When WZn7 (Fm-3m) is calculated with PBEsol (remark: without LO-TO splitting), the top zone-centre optical mode is 232 cm^-1.

When Ga3P2As (I-4m2) (-3% biaxial strain in (001), no Poisson relaxation) is calculated with GFN1-xTB (tight binding), the lowest zone-center optical phonon frequency (negative if imaginary) is 63.77 cm^-1.

We ran HISS on RbCdIrBr5Cl (P1) and found that its atomic volume is 33.9 Å³/atom.

When KSe8 (I-4m2) is calculated with r2SCAN, the atomic volume is 35.3 Å³/atom.